First-principles data

B3LYP predicts that Ba7LuW8O32 (I-4) has a formation energy of -2.9 eV atom⁻¹.